{"formula": "(1̄11) surface of monoclinic HfO₂, originally clean, then F-substituted (O replaced by 2 F, 0.8 per nm²)", "case": "recoil ejection of HfF2 from the surface, whole HfF₂ group kicked away from the surface along its normal, ligands shared with neighbours included, 5 Hf-O and 3 F-Hf surface bonds, Hf 1.23 Å below the topmost atom, 1.31 nm² slab cell at 0 K", "xc": "r2SCAN molecular dynamics", "remark": "not checked against measurements; may be off, as the trajectory didn't conserve energy well; a weaker kick sends it skimming sideways, and might free it in the end; the threshold for a recoil of one of its atoms alone could be quite different", "threshold recoil energy for ejection of Hf as HfF₂O [eV]": 20.2}
{"formula": "[Co(C₃H₂O₄)(OH)(H₂O)₃] dissolved in water", "case": "octahedral, singlet, ligand bound by 2 carboxyl O; ligand, in any protonation state: malonate", "xc": "B3LYP-D4/C-PCM with no outer waters", "r(O–H) for the most positive H [Å]": 0.973, "ZPE correction [kJ mol⁻¹]": 384.2, "ligancy of Co": 6}
{"formula": "ZnO:In with compensating cation vacancies, layered hexagonal with the layers fixed flat, cation-site fractions 12.5% In and 6.25% vacant", "case": "zero external stress, random alloy modelled by one Zn₃₉In₆O₄₈ SQS", "xc": "r2SCAN+rVV10", "average Bader charge of Zn [e]": 1.31, "average Bader charge of In [e]": 1.89, "average Bader charge of O [e]": -1.30}
{"formula": "a-Si₃N₄ terminated by F (4.3 nm⁻²) and NH (4.3 nm⁻²)", "case": "Cl atom (bonded to Al; accepting an H bond from N) of intact adsorbed AlMe2Cl, coverage = 0.86/nm2", "xc": "r2SCAN on r2SCAN+rVV10 geometries", "remark": "one small patch, and a learned potential made the glass; the surface is metastable, as it has a lower form", "ground-state Bader charge of Cl [e]": -0.82, "Bader charge on Cl in the core-hole state, including the charge of the hole [e]": 0.00, "screening electrons gained by the adsorbate with the core hole (Bader count, which overstates charge transfer)": 0.10}
{"formula": "elementary step Mo((CH₃)₃CN)2Cl₂* → Mo((CH₃)₃CN)Cl₂* + (CH₃)₃CN* on an Si-precovered (11.4 nm⁻²) Mo(110) slab", "case": "supercell area of 1.75 nm²", "xc": "harmonic transition-state theory on optB88-vdW//rev-vdW-DF2", "remark": "the same calculation in rev-vdW-DF2 missed its lab check on clean surfaces' barriers; the surface itself rearranges; an adsorbed state may be short-lived; the barrier may be too high, as the path starts above the reactants' lowest state; may be too fast, as any rise to the separated fragments isn't counted", "log10 of the forward rate constant in s⁻¹ at 200 °C": 3.2, "log10 of the forward rate constant in s⁻¹ at 300 °C": 4.8, "log10 of the forward rate constant in s⁻¹ at 400 °C": 6.0}
{"formula": "diamond cubic Si", "sg": "Fd-3m", "case": "Te on Si's site next to interstitial O, charge +1, spin 1/2, about Cs symmetry, nucleus: Si with 4 Si at 2.35 to 2.36 Å, 5.75 Å from the atom with the most spin, mean of 2 alike, the lower in isotropic coupling's size of 2 such", "xc": "r2SCAN on HSE06 geometries", "remark": "probably depends on the cell's size; the isotropic part lacks core polarization", "isotropic ²⁹Si hyperfine parameter A_iso [MHz]": -18.7, "²⁹Si anisotropic HFCC A_aniso (A∥ = A_iso + 2A_aniso) [MHz]": -0.58}
{"formula": "HfZrO4", "sg": "Pc", "case": "C on O's site, on the O site with 1 Hf + 2 Zr neighbours at a mean 2.11 Å, net spin 1 μB at charge +1 and 0 μB at charge 0, in a metastable form at charge +1", "xc": "DD-r2SCAN", "remark": "one charge is never the lowest (negative U); such values missed their lab check", "PL band width W(0 K) for electron capture by the +1 state [eV]": 0.51}
{"formula": "amorphous 1:4:1 indium-gallium-zinc oxide", "case": "H atom (of a hydroxyl; nearest O at 1.008 and 1.56 Å; its O has Ga at 1.83 Å (which has 4 O), Zn at 2.01 Å (5 O)) at interstitial H (charge +1; as a hydroxyl; nearest metals Ga at 2.3 Å, Ga at 2.4 Å, Zn at 2.5 Å, Zn at 2.6 Å and Ga at 3.1 Å)", "xc": "HSE06 on r2SCAN geometries", "remark": "such values missed their lab check, which had only other elements; a learned potential made the glass", "²H quadrupole coupling constant C_Q [MHz]": 0.168, "quadrupole asymmetry parameter η": 0.18}
{"formula": "4H-SiC", "case": "C on the Si site next to Mg incorporated on the Si sublattice, 4H polytype, charge +1, spin 3/2, on the hexagonal site of Si and the quasi-cubic site of Si, about Cs symmetry, nucleus: Si with 4 C at 1.85 to 1.89 Å, 4.48 Å from the atom with the most spin, mean of 2 alike", "xc": "DD-PBE0 on HSE06 geometries", "remark": "the isotropic part lacks core polarization", "isotropic ²⁹Si hyperfine parameter A_iso [MHz]": 8.86, "²⁹Si anisotropic HFCC A_aniso (A∥ = A_iso + 2A_aniso) [MHz]": -0.67}
{"formula": "unfunctionalized (0001) face of hexagonal La₂O₃", "case": "surface O atom (bonded to O and 4 La; 2.3 Å below the adsorbate-free surface's top heavy atom) beside reacted XeF2 (split into Xe (on La) and 2 × F (on La)), coverage = 0.83/nm2", "xc": "r2SCAN on r2SCAN+rVV10 geometries", "remark": "other products may be lower; a little less sure, as it converged slowly", "Bader charge on O in the core-hole state, including the charge of the hole [e]": -0.43}
{"formula": "Ge-doped InAlP₂ (P4̅m2), 3.12% Ge_P, 6.8×10²⁰ cm⁻³", "case": "ordered alloy, periodic dopants in charge state q = 0, undoped lattice parameters from r2SCAN, w/o SOC", "xc": "LAK on r2SCAN geometries", "remark": "not checked against measurements", "doping-induced valence-band-edge shift ΔE_v for the lowest split component (minority spin) [eV]": -0.185, "minority-spin spectral weight carried by the lowest level arising from the splitting of the valence band maximum (VBM) [%]": 32, "doping-induced shift of the second-lowest level of the split valence band edge (minority spin) [eV]": 0.114, "minority-spin spectral weight of the second-lowest level of the split valence band edge [%]": 45, "shift of the third-lowest sublevel of the split valence band maximum upon doping, minority-spin channel [eV]": 0.793, "minority-spin VB-edge spectral weight in the third-lowest split level [%]": 17}
{"formula": "zinc-blende GaAs", "sg": "F-43m", "case": "interstitial Ta, charge +2, spin 3/2, about Td symmetry, nucleus: Ga with 4 As at 2.44 to 2.47 Å, 6.22 Å from the atom with the most spin, mean of 12 alike", "xc": "DD-PBE0 on HSE06 geometries", "spin density integrated over the atom's Voronoi cell [electrons]": 0.002}
{"formula": "amorphous In-Zn mixed oxide with a molar In-to-Zn ratio of 1:1", "case": "O atom (neighbours Zn at 1.89 Å (which has 4 O), Zn at 1.96 Å (5 O), In at 2.06 Å (5 O)), quenched sample no. 5, free of defects, convolved with a 1 eV broadening function, energies calibrated on the observed peak of ZnO", "xc": "r2SCAN with a full core hole", "remark": "not checked against measurements; a learned potential made the glass", "absolute height of the 1st of 4 peaks in the oxygen K-edge absorption spectrum [Mb]": 0.80, "σ_peak (O K-edge, 2nd of 4 peaks) [Mb]": 0.92, "O K-edge XAS peak height (absolute cross section, 3rd of 4 peaks) [Mb]": 0.47, "σ_abs at the 4th of 4 O K-edge maxima [Mb]": 0.50}
{"formula": "OH-terminated α-cristobalite SiO₂(101) bearing 4.9 single Si–OH groups per square nanometer", "case": "C atom (in C4H10BO2; bonded to 3 H and C; one of 2 alike) of the adsorbed product of the step O-H* + B(OEt)3 → O-B(OEt)2* + EtOH, coverage = 0.61/nm2", "xc": "PBEsol ΔSCF on r2SCAN+rVV10 geometries", "remark": "not checked against measurements; the product may have lower forms", "core-level C 1s binding-energy shift (relative to C bonded to 3 H and C in gaseous B(OEt)3) [eV]": -0.24}
{"formula": "amorphous In-Ga oxide (In:Ga = 2:1)", "case": "O atom (bonded to 3 In and 1 Ga at 1.98 to 2.53 Å), defect-free, quenched sample 3", "xc": "HSE06 on r2SCAN geometries", "remark": "such values missed their lab check; a learned potential made the glass", "nuclear quadrupole coupling constant C_Q of ¹⁷O [MHz]": 4.03}
{"formula": "amorphous 2:1:3 indium-gallium-zinc oxide", "case": "In atom (bonded to 5 O; to 6 O without the defect; 3.37 Å from the defect) at interstitial H (charge -1; as H on metal; nearest metals Zn at 1.7 Å, Zn at 1.7 Å, Zn at 2.6 Å, Zn at 2.7 Å and Zn at 3.0 Å)", "xc": "LAK on r2SCAN geometries", "remark": "such values missed their lab check, which had only other elements; a learned potential made the glass; usually not the lowest form at this charge; includes a lasting rearrangement of the glass", "¹¹⁵In quadrupolar coupling constant C_Q [MHz]": 215}
{"formula": "gas-phase oxidative addition Rh(EtCp)(CO) + SiH2Cl2 → RhH(SiHCl2)(EtCp)(CO)", "xc": "ωB97X-D3(BJ)", "interatomic distance of the former Si–H bond in the product [Å]": 2.36, "Mayer's bond order for the ruptured silicon-hydrogen bond in the reaction product": 0.11, "new Rh–Si bond length in the product [Å]": 2.27, "Mayer bond index for the Rh-Si bond formed in the product": 0.92, "new Rh–H bond length in the product [Å]": 1.56, "Mayer bond index for the Rh-H bond formed in the product": 0.78}
{"formula": "alpha-Al2O3", "sg": "R-3c", "case": "C on O's site next to Y on Al's site, charge +3, spin 1/2, about C1 symmetry, nucleus: O with 4 Al at 1.84 to 1.96 Å, 2.52 Å from the atom with the most spin", "xc": "PBEsol on HSE06 geometries", "remark": "the sign means little, as η is near 1", "¹⁷O NQCC [MHz]": 1.93}
{"formula": "initially bare rutile SnO2(110), after replacing 2.3 O per nm² by S", "case": "reaction O(surface) + H2S(g) → S(surface) + H2O(g), 1.29 nm² supercell", "xc": "r2SCAN+rVV10", "remark": "not checked against measurements; sensitive to the slab's thickness", "average ΔE of reaction over the coverage range from zero to the present coverage [eV]": -0.63, "mean ΔE_rxn from 1.6 nm⁻² up to this coverage [eV]": -0.55}
{"formula": "Ru substituted on the Cu sublattice at the Al-terminated θ-CuAl₂(001) ‖ Ta-terminated WC-type TaN(0001) coincidence interface", "case": "area per solute 1.08 nm², supercell with 3:15 surface cells, rotation angle 15°, in-plane strains in TaN of 0.1% and -3.7%", "xc": "r2SCAN", "remark": "not checked against measurements; an idealized interface, with no sites tried inside the TaN", "segregation energy at the most stable site, relative to a substitutional site in bulk CuAl₂ (negative = favorable segregation) [eV]": -0.68}
{"formula": "amorphous 3:2:1 indium-gallium-zinc oxide", "case": "In atom (bonded to 5 O; 3.85 Å from the defect) at an O vacancy holding one H (charge +1; as H on metal; the missing O was bonded to 1 In and 2 Ga; nearest metals Ga at 1.7 Å, Ga at 2.1 Å, In at 2.5 Å, Ga at 3.0 Å and Zn at 3.6 Å)", "xc": "r2SCAN", "remark": "such values missed their lab check, which had only other elements; a learned potential made the glass", "¹¹⁵In quadrupolar coupling constant C_Q [MHz]": 206, "quadrupole asymmetry parameter η": 0.47}
{"formula": "bare NiAl (110) substrate", "case": "surface Ni atom (bonded to 6 Al and 4 Ni, and to Nb of the adsorbate; 0.2 Å below the adsorbate-free surface's top heavy atom) beside intact adsorbed NbCl5, coverage = 1.08/nm2", "xc": "r2SCAN+rVV10", "Ni-Al bond length (min) [Å]": 2.41, "d_max(Ni–Al) [Å]": 2.51, "shortest Ni–Ni bond [Å]": 2.76, "longest Ni–Ni bond [Å]": 2.91, "distance from surface Ni to the bonded Nb atom of the adsorbate [Å]": 2.47}
{"formula": "amorphous In-Ga-Zn oxide (In:Ga:Zn = 5:1:6)", "case": "Ga atom (neighbours O at 1.82, 1.85, 1.86 and 1.87 Å; nearest metal Zn at 2.94 Å), defect-free, quenched sample 7", "xc": "r2SCAN", "remark": "not checked against measurements; a learned potential made the glass", "initial-state ΔBE(Ga 1s) vs. the Ga mean in the defect-free film [eV]": -0.09}
{"formula": "the reaction 6 Al(C2H5)3(g) + 1/2 [ScCl3]2(g) → Al3Sc(s) + 3 Al(C2H5)2Cl(g) + 12 C2H4(g) + 6 H2(g)", "xc": "r2SCAN+rVV10//rev-vdW-DF2", "remark": "this method missed its lab check, putting depositions too far uphill", "Gibbs free energy change at 300 °C for gaseous reactants and products each at 1 bar [eV]": -0.47}